{"compound": "Cs2KCr3Te6", "space_group": "C2/m", "method": "rMS-RPBEl", "E_form [eV per atom]": -0.6}
{"compound": "Ga6PAs3Sb2", "space_group": "C222", "system": "neutral O_i, 24 atoms per supercell", "method": "PBEsol", "remark": "doubtful: it relaxed to a cell whose proportions differ from the given one's by over 8%", "calculated widest gap in the density of states around E_F [eV]": 0.292, "calculated energy separation between the highest filled and lowest empty states [eV]": 0.292}
{"compound": "Cu3Ga3S2O4", "space_group": "P-1", "method": "SevenNet-0 (machine-learned potential)", "transverse elastic wave velocity in the polycrystal [km s⁻¹]": 2.190, "Debye temperature from elastic wave velocities [K]": 309.6}
{"compound": "V4Co3Ru", "space_group": "Im-3m", "method": "r²SCAN+rVV10", "mean atomic volume [Å^3/atom]": 12}
{"compound": "YAgS2", "space_group": "C2", "system": "(100) facet, d_slab = 16.6 Å", "method": "r²SCAN+D3(BJ)-ATM", "E_vac − E_CBM [eV]": 4.4}
{"compound": "orthorhombic CaZrO3", "space_group": "Pnma", "system": "K_Zr, 1/8 substitution", "method": "DD-r²SCANH", "remark": "doubtful", "calculated widest gap in the density of states around E_F [eV]": 3.484}
{"compound": "Sc2GeSe4", "space_group": "I41/amd", "system": "Pb_Ge, 1/4 substitution", "method": "MACE-MPA-0+D3(BJ) (machine-learned potential)", "substitutional energy [eV]": -0.2}
{"compound": "LaCu4Ga", "space_group": "F-43m", "method": "r²SCAN+rVV10", "calculated energy separation between the highest filled and lowest empty states [eV]": 0.102}
{"compound": "La2OS2", "space_group": "Ibam", "method": "GW (G₀W₀@r²SCAN)", "calculated widest gap in the density of states around E_F [eV]": 2.007, "calculated energy separation between the highest filled and lowest empty states [eV]": 2.007}
{"compound": "NbIr5Ga4", "space_group": "P4/mmm", "system": "(110) facet, d_slab = 8.3 Å", "method": "PBEsol", "surface formation energy [J/m2]": 2.1}
{"compound": "FePtNi2", "space_group": "I4/mmm", "method": "PBEsol", "remark": "without LO-TO splitting", "highest Γ-point phonon frequency [1/cm]": 242}
{"compound": "CaAu2Al", "space_group": "Pnma", "system": "Zn_Al, 1/8 substitution", "method": "r²SCAN+SOC", "D(E) averaged from about 0.4 eV below to about 0.4 eV above E_F [states/eV per atom]": 0.327}
{"compound": "Ti5V7", "space_group": "P-3m1", "system": "Zr_Ti (next to 6 V), 1/15 substitution", "method": "r2SCAN", "D(E) averaged from about 0.4 eV below to about 0.4 eV above E_F [states/eV per atom]": 1.798}
{"compound": "Mg4Pt2PdAu", "space_group": "R-3m", "system": "Cu_Pt, 1/8 substitution", "method": "HSE06", "substitutional energy [eV]": 1.7}
{"compound": "Ta6MnAl6", "space_group": "R-3m", "system": "W substituting for Ta (14-fold site), 1 in 24", "method": "r2SCAN", "remark": "not the ground state", "substitutional energy [eV]": 0.4}
{"compound": "YLuO3", "space_group": "R-3", "system": "Sr substituting for Y, 1 in 6", "method": "PBEsol", "calculated widest gap in the density of states around E_F [eV]": 4.053, "calculated energy separation between the highest filled and lowest empty states [eV]": 0.000}
{"compound": "Li2PtAl", "space_group": "F-43m", "system": "(110) facet, d_slab = 12.7 Å", "method": "r²SCAN+SOC", "D(E) averaged from about 0.2 eV below to about 0.2 eV above E_F [states/eV per atom]": 0.348}
{"compound": "CrCoGe", "space_group": "P63/mmc", "system": "Si_Ge, 1/12 substitution", "method": "TM", "remark": "doubtful: it includes the strain energy of another functional's geometry", "substitutional energy [eV]": -0.6}
{"compound": "hexagonal YGaO3", "space_group": "P63cm", "system": "Hg_Ga, 1/6 substitution", "method": "r2SCAN", "unit cell dimension a [Å]": 6.129, "lattice constant c [Å]": 11.69, "doped-site bond distance d_avg, averaged over the 5 nearest neighbours [Å]": 2.226, "relative variation of the volume per atom [%]": 3.144}
{"compound": "CrPd12Sn3", "space_group": "P4/mmm", "system": "neutral V_Sn (site 2 of 2), relative to the pure elements, supercell of 32 atoms", "method": "BEEF-vdW", "remark": "doubtful: it includes the strain energy of another functional's geometry", "formation energy [eV]": 2.7}
{"compound": "Mo4WAl", "space_group": "C2/m", "method": "HSE12s", "mean atomic volume [Å^3/atom]": 15}
{"compound": "rock-salt NbC", "system": "Al_Nb, 1/27 substitution", "method": "PET-OMAD-S (machine-learned potential)", "substitutional energy [eV]": 1.8}
{"compound": "InAl5N3P3", "space_group": "P3m1", "system": "O_N (site 1 of 3), 1/12 substitution", "method": "HSE06", "D(E) averaged from about 0.4 eV below to about 0.4 eV above E_F [states/eV per atom]": 0.106}
{"compound": "SnPb3Se2Te2", "space_group": "Imm2", "method": "r2SCAN", "remark": "doubtful: the gap is so narrow that the bands may be inverted", "harmonic mean of the directional hole effective masses [m0]": 0.090}
{"compound": "BaMg2Ge2", "space_group": "I4/mmm", "system": "Pb_Mg, 1/10 substitution", "method": "LDA", "D(E) averaged from about 0.4 eV below to about 0.4 eV above E_F [states/eV per atom]": 0.410}
{"compound": "MgLaAu2Zn2", "space_group": "P-3m1", "system": "(11-20) facet, d_slab = 6.7 Å", "method": "r2SCAN", "calculated E_g [eV]": 0.0}
{"compound": "fergusonite LaNbO4", "space_group": "C2/c", "system": "Au substituting for Nb, 1 in 4", "method": "LDA", "remark": "doubtful: it includes the strain energy of another functional's geometry", "substitutional energy [eV]": 11.3}
{"compound": "K2YSbSe4", "space_group": "P2/m", "system": "N_Se (next to 1 Sb and 2 Y), 1/16 substitution", "method": "r2SCAN", "remark": "doubtful: the cells may differ in a second way, such as a distortion that only some of them made, so their differences needn't come from the stated change", "substitutional energy [eV]": 3.0}
{"compound": "Cd5S3Se2", "space_group": "Cm", "system": "Te_S (site 1 of 2), 1/9 substitution", "method": "LDA", "remark": "doubtful: it includes the strain energy of another functional's geometry", "substitutional energy [eV]": 0.9}
{"compound": "Al2BAs3", "space_group": "I-4m2", "method": "PBEsol", "unit cell dimension a [Å]": 3.767, "lattice constant c [Å]": 16.62, "volumetric mass density [g/cm³]": 4.078, "mean nearest-neighbour (NN) spacing [Å]": 2.301, "minimum atomic pair distance r_min [Å]": 2.194}
{"compound": "Rb4PbBr6", "space_group": "R-3c", "system": "Se_Br, 8.33% Se doping", "method": "HSE06", "calculated widest gap in the density of states around E_F [eV]": 3.077, "calculated energy separation between the highest filled and lowest empty states [eV]": 1.031, "total spin moment m_s of the cell [Bohr magnetons]": 1, "maximum local spin moment [Bohr magnetons]": 0.437}
{"compound": "AlGaN2", "space_group": "P3m1", "system": "(11-20) surface, 4.7 Å film", "method": "rSCAN", "remark": "doubtful: it includes the strain energy of another functional's geometry", "surface formation energy [J/m2]": 2.3}